Calculations on the electron-induced heterolytic cleavage BHBr₂ → BBr₂⁺ + H⁻ in the gas phase with r²SCAN-D4//ωB97X-D3(BJ) (remark: not checked against measurements) yield a thermochemical threshold energy at 0 K of 10.73 eV.

With RPBE on rescaled r²SCAN geometries, we obtain for an interstitial oxygen atom (Oᵢ) in titanium disilicide (TiSi₂) (Cmcm, #63) (P_O₂ = 1 bar, solid solution only, compounds not considered) (remark: not checked against measurements) a log10 of the solubility in O atoms per host atom (100 °C) of -2.3, a log10 of the solubility in O atoms per host atom (400 °C) of -3.5 and a log10 of the solubility in O atoms per host atom (800 °C) of -4.0.

Calculations on VCoB₃ (Cmcm, #63) (structure optimized with r2SCAN, axes chosen so that b > a > c) with r2SCAN yield a mean Fermi velocity of 3.64 ×10⁵ m/s.

With PBE0-D3(BJ), we obtain for the gas-phase reaction BH3(NH2Me) → BH3 + MeNH2 a B-N distance to the leaving ligand in the reactant of 1.624 Å, a total Wiberg-Mayer bond order to the leaving ligand of 0.74, a relaxed force constant of the bond that breaks of 212 N/m, a Bader charge on the leaving ligand in the reactant of 0.07 e and an electronic dissociation energy to unrelaxed fragments of 229 kJ/mol.

With r²SCAN+rVV10, we obtain for Hf(NEtMe)4 adsorbed on W(110), with half a layer of O in threefold hollows (2×1) (coverage 0.59 per nm², intact) (remark: partly dissociated, with a bond stretched by over 18%; at best metastable, as a reacted form is lower in r2SCAN+rVV10) a net Bader charge on the adsorbate of 0.32 e and a work function change on adsorption of -1.39 eV.

Calculations on a C atom (bonded to 2 H, O and C) of intact adsorbed EtOH on clean AlN(101̄0) surface (adsorbed at a surface density of 1.08 × 10¹⁴ per cm²) with PBEsol ΔSCF on r²SCAN+rVV10 geometries (remark: not checked against measurements; at best metastable, as a reacted form is lower) yield a core-level C 1s binding-energy shift (relative to C bonded to 2 H, O and C in gaseous EtOH) of -0.12 eV.

Calculations on an O atom (neighbours Zn at 2.08 Å (which has 4 O), In at 2.09 Å (6 O), In at 2.11 Å (5 O), In at 2.21 Å (6 O)) in amorphous In-Ga-Zn oxide (In:Ga:Zn = 4:1:1) (defect-free, quenched sample 3, 1 eV broadening, energy scale calibrated to ZnO's measured peak) with r²SCAN with half a core hole (remark: not checked against measurements; a learned potential made the glass) yield a peak cross-section of the O K-edge absorption (1st of 3 peaks) of 1.31 Mb, a peak cross-section of the O K-edge absorption (2nd of 3 peaks) of 0.76 Mb and a peak cross-section of the O K-edge absorption (3rd of 3 peaks) of 0.98 Mb.

Calculations on F on C's site in 3C-SiC (F-43m) (3C polytype, charge +2, spin 1/2, about C3v symmetry, nucleus: C with 4 Si at 1.87 to 1.89 Å, 4.53 Å from the atom with the most spin, mean of 6 alike) with r²SCAN on HSE06 geometries (remark: probably depends on the cell's size; in a test radical the isotropic part was over 25% off the all-electron value) yield an isotropic ¹³C hyperfine coupling a of 15.2 MHz and an axial ¹³C hyperfine coupling b (A∥ = a + 2b) of 0.17 MHz.

With rev-vdW-DF2, we obtain for the band of the antisymmetric Hf-N stretch of N bonded to two C and Hf (mixed with the rock of CH3 bonded to C; skeletal bend at N bonded to two C and Hf; one mode per cell) at the reacting site after the step Si-H* + Hf(NEtMe)4 → Si-Hf(NEtMe)3* + HNEtMe on fully H-covered Si(111) surface (one terminal H per first-layer Si) (simulation cell of 1.2 nm²) (remark: the product may have lower forms) a mean length of the stretching bonds of 2.021 Å.

Calculations on boron-site tantalum (Ta(B)) in zincblende boron phosphide (F4̄3m, #216) (neutral charge state, spin magnetic moment 2 μB) with r2SCAN yield an on-site force constant of Ta (in any direction) of 26.0 eV/Å².

With LAK on r²SCAN geometries, we obtain for a Zn atom (neighbours O at 1.92, 1.94, 2.06 and 2.24 Å; nearest metal Zn at 3.12 Å; 1.92 Å from the defect) at an O vacancy (charge +2; the missing O was bonded to 1 In and 3 Zn; nearest metals Zn at 1.9 Å, In at 2.1 Å, Zn at 2.2 Å, Zn at 3.1 Å and Zn at 3.2 Å) in amorphous In-Zn oxide (In:Zn = 1:1) (remark: such values missed their lab check; a learned potential made the glass) a quadrupole coupling C_Q of ⁶⁷Zn of 52.1 MHz and a field-gradient asymmetry η of 0.47.

Calculations on the reaction OH(surface) + 1/2 Cl2(g) → Cl(surface) + 1/2 O2(g) + 1/2 H2(g) on amorphous HfO₂ with 5.0 Cl per nm² put in place of OH, relative to a starting surface with 6.7 OH per nm² (cell area 1.20 nm²) with RPBE//r²SCAN+rVV10 (remark: not checked against measurements; a rebuilt layer, which a real surface needn't reach; one patch of a glass that a learned potential made) yield a mean reaction energy (from zero up to this coverage) of 1.23 eV.

Calculations on 5-atom W nanocluster on bare Si-Co-Si-terminated CoSi₂(111) (lowest in energy among the heaped or upright isomers) with r²SCAN+rVV10 yield a shortest W-W distance within the cluster of 2.47 Å, a shortest distance to a surface Si atom of 2.44 Å, a net Bader charge on the cluster of 1.51 e, a net Hirshfeld spin moment on the cluster of 0.8 μB and an adhesion energy against the free cluster frozen in this shape (positive if bound) of 18.71 eV.

With ωB97X-D3(BJ), we obtain for gaseous RhO(OH)2⁻ (singlet, anion of: dihydroxooxorhodium) (remark: a ground state's spin is unsure) a Hirshfeld charge on the Rh atom of 0.24 e, a Hirshfeld charge on the lone O on the central Rh of -0.51 e and a Hirshfeld charge on each hydroxo ligand of -0.37 e.

Calculations on the gas-phase reaction GaF3(AsH3) → GaF3 + AsH3 with PBE0-D3(BJ) yield a Ga-As distance to the leaving ligand in the reactant of 2.570 Å, a total Wiberg-Mayer bond order to the leaving ligand of 0.52, a relaxed force constant of the bond that breaks of 64 N/m, a Bader charge on the leaving ligand in the reactant of 0.22 e and an electronic dissociation energy to unrelaxed fragments of 111 kJ/mol.

With r²SCAN ΔSCF on r²SCAN+rVV10 geometries, we obtain for a Cl atom (bonded to Zr) of intact adsorbed ZrCl4 on (0001) face of beta-Si₃N₄ bearing 6.0 NH₂ and 6.0 NH species per square nanometre (adsorbed at a surface density of 0.67 × 10¹⁴ per cm²) (remark: not checked against measurements; less sure, as electrons probably drifted into a level that the hole pulls down) a core-level Cl 2p3/2 binding-energy shift (relative to Cl bonded to Zr in gaseous ZrCl4) of -3.11 eV and a final-state (screening) part of the Cl 2p3/2 shift (relative to Cl bonded to Zr in gaseous ZrCl4) of -0.97 eV.

With RPBE, we obtain for HBr adsorbed on bare Pd(111) (coverage 0.95 per nm², reacted: split into Br (on Pd) and H (on Pd), 1 Br-H bond opened) a shortest bond from adsorbate Br to surface Pd of 2.59 Å.

With r²SCAN on r²SCAN+rVV10 geometries, we obtain for an N atom (bonded to 2 C and Ta; N-C 1.44 to 1.45 Å, N-Ta 2.03 Å; one of 4 alike) of gaseous pentakis(dimethylamido)tantalum (Ta(NMe2)5) (molecule in isolation) a Bader charge of N (ground state) of -1.27 e, a Bader charge of N (with the core hole, counting its charge) of -1.20 e and a range of the initial-state N 1s shifts over the like atoms (highest less lowest) of 0.07 eV.

Calculations on an O atom (neighbours Ga at 1.93 Å (which has 4 O), Ga at 1.98 Å (5 O), Zn at 2.06 Å (4 O), In at 2.33 Å (6 O); 2.44 Å from the defect) at an O vacancy (charge 0; the missing O was bonded to 1 In, 1 Ga and 2 Zn; nearest metals Zn at 1.4 Å, Zn at 1.7 Å, In at 2.3 Å, Ga at 2.7 Å and Ga at 3.1 Å) in amorphous phase of InGaZnO₄ (3 K/ps quench) (broadening = 1 eV, energy calibrated to expt. ZnO peak) with LAK with a full core hole on r²SCAN geometries (remark: such values missed their lab check; a learned potential made the glass; includes a lasting rearrangement of the glass) yield an onset of the O K-edge absorption (where the cross-section reaches 0.25 Mb) of 532.26 eV, a centroid of the O K-edge absorption (over 528 to 548 eV) of 538.34 eV, a peak energy of the O K-edge absorption (1st of 3 peaks) of 533.8 eV, a peak energy of the O K-edge absorption (2nd of 3 peaks) of 536.6 eV and a peak energy of the O K-edge absorption (3rd of 3 peaks) of 538.6 eV.

Calculations on the aqueous reaction HF + Si(OH)2(GeH3)2 → SiF(OH)2(GeH3) + GeH4 (undissociated molecules at 1 mol/L in pure water, no explicit solvent) with ωB97M-V/C-PCM//B3LYP-D4 (remark: checked against only a few measurements) yield a Gibbs energy of reaction at 25 °C of -146.4 kJ/mol.

Calculations on a freestanding (011)-oriented antipolar Pbca ZrO₂ thin film with a thickness of 12 cation layers (Miller indices referred to a 10.1 × 5.3 × 5.1 Å cell, clean surface) with r²SCAN+rVV10 (remark: not checked against measurements) yield a mean cation Bader charge in cation layer 1 (counted from the surface, mean of both faces) of 2.58 e, a mean cation Bader charge in cation layer 2 (counted from the surface, mean of both faces) of 2.65 e, a mean cation Bader charge in cation layer 3 (counted from the surface, mean of both faces) of 2.68 e, a mean cation Bader charge in cation layer 4 (counted from the surface, mean of both faces) of 2.68 e, a mean cation Bader charge in cation layer 5 (counted from the surface, mean of both faces) of 2.68 e and a mean cation Bader charge in cation layer 6 (counted from the surface, mean of both faces) of 2.68 e.

With CCSD(T)//ωB97X-D3(BJ), we obtain for the gas-phase dissociative electron attachment e⁻ + NiClBr → NiCl⁻ + Br (remark: not checked against measurements; a ground state's spin is unsure) a thermochemical threshold energy at 0 K of 1.95 eV.

With r²SCAN+rVV10, we obtain for wurtzite Al0.67Sc0.33N with Ca on 2.08% of the cation sites and Hf on 2.08% of the cation sites (stress-free, one quasi-random Al30Sc16HfCaN48 cell, single domain) a clamped-ion piezoelectric constant e33 of -0.50 C/m², an internal-strain part of the piezoelectric constant e33 of 3.09 C/m² and a clamped-ion elastic constant C33 of 356 GPa.

With ωB97X-D3(BJ), we obtain for gaseous Ir(NMe2)2⁻ (singlet, anion of: bis(dimethylamido)iridium) a Ir-N distance (center to ligand) of 1.900 Å and a N-Ir-N angle of 179 degrees.